Calculated properties

r2SCAN+rVV10 gives Ag3Ga4Se8 in P-4, tetragonal a ρ_calc of 5.52 g/cc, a formation energy with respect to competing phases of 37 meV atom⁻¹, an E_coh per atom of 3.37 eV atom⁻¹ and a total density of states (TDOS) at EF of 0.52 per eV per atom. r2SCAN meta-GGA predicts that TaWC in P4/nmm has a ρ_calc of 16.28 g/cc, an E_coh per atom of 8.31 eV atom⁻¹ and a total density of states (TDOS) at EF of 0.186 per eV per atom. r2SCAN+rVV10 predicts that ordered Sn0.75Ge0.25Se in P2_1, monoclinic (nonmagnetic calculation) has a ρ_calc of 5.85 g/cc and an E_coh per atom of 3.54 eV atom⁻¹. r2SCAN meta-GGA gives Ba2WO2N2 in P2_1/c, monoclinic a ρ_calc of 6.48 g/cc, a formation energy with respect to competing phases of -39 meV atom⁻¹ and an E_coh per atom of 5.88 eV atom⁻¹. r2SCAN+rVV10 gives Sr4SnO6 in R-3c, rhombohedral a ρ_calc of 5.58 g/cc, a formation energy with respect to competing phases of 23 meV atom⁻¹ and an E_coh per atom of 5.39 eV atom⁻¹. r2SCAN+rVV10 predicts that Ta14W6AsS39 in Pm has a ρ_calc of 7.19 g/cc, a formation energy with respect to competing phases of 30 meV atom⁻¹, an E_coh per atom of 5.92 eV atom⁻¹ and a total density of states (TDOS) at EF of 0.27 per eV per atom. r2SCAN+rVV10 predicts that Cs2PtGe3 in P63/mcm (no spin) has a ρ_calc of 5.82 g/cc and an E_coh per atom of 3.60 eV atom⁻¹. r2SCAN meta-GGA gives Ti4Ge3 in I-43d, cubic a ρ_calc of 5.97 g/cc, an E_coh per atom of 5.01 eV atom⁻¹ and a total density of states (TDOS) at EF of 0.833 per eV per atom. r2SCAN+rVV10 gives Mg17OsS18 in Pmmm, orthorhombic a ρ_calc of 3.16 g/cc, a formation energy with respect to competing phases of 67 meV atom⁻¹ and an E_coh per atom of 4.19 eV atom⁻¹. r2SCAN meta-GGA predicts that Li2Ta7C6N2 in P-3m1, trigonal has a ρ_calc of 12.77 g/cc, a formation energy with respect to competing phases of 37 meV atom⁻¹, an E_coh per atom of 7.46 eV atom⁻¹ and a total density of states (TDOS) at EF of 0.27 per eV per atom. B3LYP gives Cd11Zn12BeO24 in R3, rhombohedral a ρ_calc of 5.92 g/cc and a formation energy with respect to competing phases of 58 meV atom⁻¹. r2SCAN meta-GGA gives Sc2GeC in P63/mmc a ρ_calc of 4.35 g/cc, a formation energy with respect to competing phases of 26 meV atom⁻¹, an E_coh per atom of 5.64 eV atom⁻¹ and a total density of states (TDOS) at EF of 0.17 per eV per atom. r2SCAN meta-GGA predicts that Li17GdTa18CO35 in Cm has a ρ_calc of 9.68 g/cc, a formation energy with respect to competing phases of 68 meV atom⁻¹ and an E_coh per atom of 6.41 eV atom⁻¹. r2SCAN meta-GGA predicts that Fe2PtB in Cmcm, orthorhombic has a ρ_calc of 11.74 g/cc, a formation energy with respect to competing phases of 79 meV atom⁻¹, an E_coh per atom of 5.51 eV atom⁻¹ and a total density of states (TDOS) at EF of 0.46 per eV per atom. r2SCAN meta-GGA predicts that Zr2Ti5Al13 in P4/mmm has a ρ_calc of 3.90 g/cc, a formation energy with respect to competing phases of 91 meV atom⁻¹, an E_coh per atom of 4.49 eV atom⁻¹ and a total density of states (TDOS) at EF of 0.50 per eV per atom. r2SCAN meta-GGA predicts that InTaN2 in Pbca, orthorhombic has a ρ_calc of 7.66 g/cc, a formation energy with respect to competing phases of 238 meV atom⁻¹ and an E_coh per atom of 5.61 eV atom⁻¹.